{"compound": "InGaZnO₄ in a low-density amorphous state at 5.53 g/cm³", "system": "O atom (bonded to 2 In, 1 Ga and 1 Zn; 3.10 Å from the defect) at an O vacancy (charge +2; the missing O was bonded to 1 In, 1 Ga and 1 Zn; nearest metals Zn at 2.4 Å, In at 2.5 Å, Ga at 2.7 Å, Zn at 3.0 Å and In at 3.2 Å)", "method": "DFT-r2SCAN", "remark": "not checked against measurements; a learned potential made the glass; without the cell's charged background, about 0.2 eV higher per unit of positive charge; with the core hole its sign may differ", "O 1s binding energy shift without final-state effects, relative to the O average in the defect-free film [eV]": 0.46, "initial-state O 1s core-level binding energy shift relative to the same atom in the defect-free structure [eV]": 0.18}